Calculated properties

| crystal | system | functional | remark | result |
|---|---|---|---|---|
| amorphous In-Ga-Zn oxide (In:Ga:Zn = 2:3:1) | Ga atom (bonded to 4 O; 3.90 Å from the defect) (the lower in coupling of 2 such) at an O vacancy (charge 0; the missing O was bonded to 1 In and 2 Ga; nearest metals Ga at 1.7 Å, Ga at 1.8 Å, In at 2.6 Å, In at 3.2 Å and Zn at 3.5 Å) | LAK on r²SCAN geometries | such values missed their lab check; a learned potential made the glass | quadrupole coupling C_Q of ⁷¹Ga -8.8 MHz |
| a-InGaO (In:Ga = 1:5) | Ga atom (bonded to 4 O; 3.14 Å from the defect) at an O vacancy with one H 4.1 Å away (charge +1; as H on metal; the missing O was bonded to 3 Ga; the metals nearest to the vacant site are Ga at 2.2 Å, Ga at 2.6 Å, Ga at 2.9 Å, Ga at 3.1 Å and Ga at 3.1 Å) | HSE06 on r²SCAN geometries | such values missed their lab check; a learned potential made the glass | quadrupole coupling C_Q of ⁷¹Ga 19.5 MHz |
| a-InGaO (In:Ga = 1:2) | Ga atom (bonded to 4 O; 3.18 Å from the defect) at an O vacancy holding one H (charge -1; as H on metal; the missing O was bonded to 1 In and 2 Ga; nearest metals Ga at 1.6 Å, In at 1.7 Å, Ga at 2.1 Å, Ga at 3.2 Å and Ga at 3.8 Å) | LAK on r²SCAN geometries | such values missed their lab check; a learned potential made the glass; metals trap two of the electrons, and in HSE06 such forms are almost never as stable as charge +1 | quadrupole coupling C_Q of ⁷¹Ga -12.1 MHz |
| amorphous Ga2O3 | Ga atom (bonded to 5 O; 3.14 Å from the defect) at an O vacancy holding two H (charge 0; as two H on metals; the missing O was bonded to 3 Ga; nearest metals Ga at 1.6 Å, Ga at 2.0 Å, Ga at 2.1 Å, Ga at 3.0 Å and Ga at 3.6 Å) | HSE06 on r²SCAN geometries | such values missed their lab check; a learned potential made the glass | quadrupole coupling C_Q of ⁷¹Ga 19.9 MHz |
| a-GaZnO (Ga:Zn = 1:1) | Ga atom (bonded to 5 O; to 4 O without the defect; 2.68 Å from the defect) at an O vacancy (charge +2; the missing O was bonded to 1 Ga and 2 Zn; nearest metals Zn at 1.9 Å, Ga at 2.4 Å, Zn at 2.4 Å, Ga at 2.7 Å and Zn at 2.8 Å) | HSE06 on r²SCAN geometries | such values missed their lab check; a learned potential made the glass | quadrupole coupling C_Q of ⁷¹Ga -14.3 MHz |
| amorphous Ga-Zn oxide (Ga:Zn = 2:1) | Ga atom (bonded to 4 O; 3.98 Å from the defect) at an O vacancy (charge +2; the missing O was bonded to 2 Ga and 2 Zn; nearest metals Ga at 2.1 Å, Ga at 2.3 Å, Zn at 2.4 Å, Zn at 2.7 Å and Ga at 3.6 Å) | LAK on r²SCAN geometries | such values missed their lab check; a learned potential made the glass; the sign means little, as η is near 1 | quadrupole coupling C_Q of ⁷¹Ga 17.7 MHz |
| amorphous In-Ga-Zn oxide (In:Ga:Zn = 1:4:1) | Ga atom (bonded to 4 O; 3.87 Å from the defect) at interstitial H (charge -1; as H on metal; nearest metals Ga at 1.7 Å, Ga at 1.8 Å, Ga at 2.7 Å, Ga at 2.9 Å and Zn at 3.2 Å) | r2SCAN meta-GGA | such values missed their lab check; a learned potential made the glass; usually not the lowest form at this charge | quadrupole coupling C_Q of ⁷¹Ga -8.6 MHz; field-gradient asymmetry η 0.73 |
| a-GaZnO (Ga:Zn = 1:2) | Ga atom (bonded to 5 O; to 4 O without the defect; 3.19 Å from the defect) at an O vacancy (charge 0; the missing O was bonded to 1 Ga and 3 Zn; nearest metals Zn at 1.4 Å, Zn at 1.8 Å, Zn at 1.8 Å, Ga at 3.2 Å and Zn at 3.2 Å) | HSE06 on r²SCAN geometries | such values missed their lab check; a learned potential made the glass; includes a lasting rearrangement of the glass | quadrupole coupling C_Q of ⁷¹Ga 26.6 MHz |